Calculated properties

tetragonal polymorph of Hf0.75Zr0.25O2 (P42/nmc) with titanium replacing 3.12% of the host cations, no applied stress, one SQS realization with cell contents Hf23Zr8TiO64 by HSE06 on r2SCAN+rVV10 geometries (remark: the same calculation in r2SCAN+rVV10 missed its lab check) => relative energy (polar Pca2_1 phase = 0) 55.6 meV per formula unit